Computed values

amorphous Na2Si2O5, reaction Si-O + HF → Si-F + H-O of one molecule with one Si-O bond, mean over 3 typical bonds / r2SCAN+rVV10 (remark: barely checked against measurements; a learned potential made the glass; probably about 0.2 eV too low, to judge by coupled cluster on molecules; the search is unsure in glasses with a metal; at some sites a higher saddle may lie on the way) / reaction barrier measured from the free molecule and the empty glass: 0.67 eV
amorphous Si:H at 10 at.% H concentration (cell composition H12Si108), reaction Si-H + HBr → Si-Br + H2 of one molecule with one Si-H bond, for a typical Si–H bond of 1.5 Å, d(Si–H) = 1.50 Å and d(Si–Si) = 2.38, 2.39, 2.41 Å at the attacked Si, departing H coordinated to 1 Si / r2SCAN on r2SCAN+rVV10 geometries (remark: barely checked against measurements; a learned potential made the glass; some cells of the glass have a lower form; probably about 0.2 eV too low, to judge by coupled cluster on molecules) / reaction barrier measured from the free molecule and the empty glass: 1.65 eV
amorphous MgAl2O4, reaction Al-O + HF → Al-F + H-O of one molecule with one Al-O bond, lowest found in a search over such bonds / rev-vdW-DF2 on r2SCAN+rVV10 geometries (remark: barely checked against measurements; a learned potential made the glass; probably about 0.2 eV too low, to judge by coupled cluster on molecules; the search is unsure in glasses with a metal; the molecule may have easier ways to react; the attacked bond doesn't fully break; a higher saddle may lie on the way) / reaction barrier measured from the free molecule and the empty glass: -0.35 eV
amorphous Y2Si2O7, reaction Y-O + NH3 → Y-NH2 + H-O of one molecule with one Y-O bond, at one 2.3 Å bond picked as typical, with the attacked Y bonded to 7 O, and the leaving O to 4 Y at angles of 98°, 105° and 125° to the bond / rev-vdW-DF2 on r2SCAN+rVV10 geometries (remark: barely checked against measurements; a learned potential made the glass; other bonds change too; probably about 0.2 eV too low, to judge by coupled cluster on molecules; the search is unsure in glasses with a metal; the attacked bond doesn't fully break) / reaction barrier measured from the free molecule and the empty glass: 2.50 eV / activation energy relative to the molecule's lowest-energy state next to the bond: 2.65 eV